With GGA-PBEsol, we obtain for Y2Rh4Ga3BC2 [Amm2, #38] (remark: doubtful: the cell and its end members may not have kept one structure) a ΔH_mix relative to YRh2B2C (I4/mmm) and YRh2Ga2C (I4/mmm) of 55.15 meV per atom.